Task: estimate the r2SCAN result for rhombohedral intermetallic TiNb$_2$Ru$_4$Al in R3m (ordered R3m structure with 50% unlike-atom pairs).
Answer: mean density of states in a window of roughly ±0.4 eV centred on E$_F$ 0.484 states/eV per atom and energy difference ΔE with respect to the R-3m arrangement having 100% dissimilar-atom pairs 12.88 meV atom⁻¹

Task: estimate the HSE06+D3 result for rhombohedral H$_4$GeNBr$_3$ in R3 (at the lattice parameters of H$_4$GeNCl$_3$).
Answer: strong-absorption onset (α = 10 μm⁻¹) 2.803 eV, optical reflectance for 589 nm light 15.67 %, n(589 nm) 2.310, extinction coefficient at 589 nm 0.002, n(193 nm) 1.861 and extinction coefficient at 193 nm 0.664